DFT results

Compound; Space group; Case; Theory; Remark; Energy of formation [eV per atom]
SrCaMn2Bi4; No. 99; -; LAK; "not the ground state; doubtful: it includes the strain energy of another functional's geometry"; -0.34
LiAgCO3; No. 1; P1 order with 50% unlike pairs; DFT-PBEsol; -; -1.33
WMo2HfTe8; No. 6; -; rSCAN; doubtful: it includes the strain energy of another functional's geometry; -0.29
Sr2HfPbO6; C2/m; -; DFT-r2SCAN; -; -2.84
Na4PbO3; Cc; -; MACE-MPA-0 (machine-learned potential); -; -1.38
NbWSe4; -; sheet; DFT-PBE; -; -0.66
HfRuN2; No. 187; -; DFT-PBE; -; -0.12
CsCdN3O6; No. 146; -; DFT (LDA); doubtful: it includes the strain energy of another functional's geometry; -0.95